Q: What does DFT (PBE) give for the (11-20) surface of CaClF in P63/mmc (9.8 Å film)?
A: The calculated bandgap is 4.95 eV.

Q: What does MACE-MPA-0+D3(BJ) (machine-learned potential) give for CaLi4N2 in I41/amd?
A: The heat of formation is -0.64 eV per atom.

Q: What does DFT (PBE) give for the (110) surface of half-Heusler TiPtGe in F-43m (6.4 Å film)?
A: The surface energy γ is 1.89 J/m^2.

Q: What does DFT (PBE) give for the point defect Zn(Bi) in BiLiO6Sn2 in R3 (1 in 4)?
A: The net spin magnetisation per cell is 0.965 μ_B and the maximum site-projected spin moment is 0.050 μ_B.

Q: What does DFT (PBE) give for zinc-blende GeSi (remark: doubtful)?
A: The ΔE_mix vs. Fd-3m Ge and Fd-3m Si is 24.54 meV per atom.

Task: estimate the MACE-MPA-0 (machine-learned potential) result for Cu3FeY6 in P-6.
Answer: transverse sound velocity vt of the polycrystalline aggregate 1.864 km s⁻¹ and Debye temperature from elastic constants 216.8 K

Task: estimate the PBE+D3(BJ) result for a 2D sheet of AsBrZr in P3m1 (2 layers) (remark: doubtful).
Answer: ionisation energy 6.01 eV

Task: estimate the DFT (r2SCAN) result for the neutral point defect Ti(i) in fcc titanium (27-atom cell, from the pure elements).
Answer: E_f 3.31 eV

Q: What does PBEsol+D3 give for Ge substituting for Si in stishovite (SiO2) in P42/mnm (1 in 8) (remark: doubtful: it includes the strain energy of another functional's geometry)?
A: The substitution energy E_sub is 3.79 eV.

Task: estimate the SevenNet-0 (machine-learned potential) result for the neutral point defect v(Pb) in CsPbBr3 (caesium lead bromide) in I4/mcm (30-atom cell, from the pure elements).
Answer: E_f 2.42 eV

Q: What does DFT (r2SCAN) give for the (010) surface of CoFe2Mn2 in Cm (4.8 Å film)?
A: The calculated bandgap is 0.00 eV.

Q: What does DFT (PBEsol) give for the (100) surface of tetragonal barium lead oxide (6.0 Å film)?
A: The mean nearest-neighbour (NN) spacing is 2.196 angstrom, the extent of the slab's atomic coordinates along the surface normal is 5.121 angstrom and the minimum atomic pair distance r_min is 2.021 angstrom.

Task: estimate the DFT (PBE) result for the (110) surface of antifluorite disodium selenide (4.8 Å film).
Answer: calculated bandgap 2.08 eV

Task: estimate the DFT (PBE) result for a 2D sheet of S2Se3Sn3Te.
Answer: EA 5.31 eV

Task: estimate the MACE-MPA-0 (machine-learned potential) result for the (001) surface of TaNO in C2/m (19.2 Å film).
Answer: surface energy γ 0.96 J/m^2

Q: What does SCAN give for the (110) surface of GeO4Si in C2221 (15.0 Å film) (remark: doubtful: it includes the strain energy of another functional's geometry)?
A: The surface energy γ is 1.13 J/m^2.

Q: What does r2SCAN+D3(BJ)-ATM give for a sheet of WSTe in R3m (2 layers) (remark: doubtful)?
A: The EA is 5.77 eV.

Q: What does DFT (PBE) give for a 2D sheet of S5Se3Ti2Zr2?
A: The work function Φ is 5.53 eV.

Task: estimate the DFT (PBEsol) result for S2SeZn3 in Imm2.
Answer: calculated lowest direct bandgap 1.698 eV

Task: estimate the rev-vdW-DF2 result for a 2D sheet of C2FeN2S2 in C2/m (2 layers).
Answer: cleaving energy 0.25 J/m^2

Q: What does DFT (PBE) give for the (010) surface of C54 titanium disilicide (10.3 Å film)?
A: The work function Φ is 4.62 eV.
In experiments on TiSi2 (Fddd), the work function is 3.95 eV.

Q: What does DFT (PBEsol) give for the (010) surface of orthorhombic zinc silicon nitride (6.2 Å film)?
A: The surface energy γ is 2.15 J/m^2.

Task: estimate the r2SCAN+rVV10 result for the point defect Al(Li) in GaLiMg2 in Fm-3m (1 in 8) (remark: doubtful: the k-mesh, or the interpolation on it, may be too coarse).
Answer: N(E) within ~0.4 eV of EF 0.215 states/eV per atom

Q: What does HSE06@PBE give for a 2D sheet of In2SSe in P3m1 (2 layers)?
A: The calculated lowest direct bandgap is 1.889 eV.